Formula, Symmetry, System, Functional, Remark, Mean electron effective mass [electron masses]
BaB2ZrO6, R-3, -3% equibiaxial strain in (0001), GGA-PBEsol, doubtful, 1.19
InB2AlP4, Amm2, +1% uniaxial deformation along [001], GGA-PBEsol, doubtful: the gap is so narrow that the bands may be inverted, 0.48
Mn2ZrTiO6, R3, -, PBE+U, doubtful, 2.65
Rb2LiInCl6, P4/mmm, -, GGA-PBEsol, -, 0.60
HfTi2SiO8, Pm, +3% uniaxial deformation along [010], r²SCAN, -, 1.36
potassium hexabromoselenate(IV) (K2SeBr6), Fm-3m, -0.5% uniaxial deformation along [110], r²SCAN, doubtful, 0.36
thortveitite-type indium pyrosilicate, -, at a pressure of 6 GPa, GGA-PBEsol, -, 0.36
ZrSnS3Se, P3m1, -, rev-vdW-DF2, -, 0.55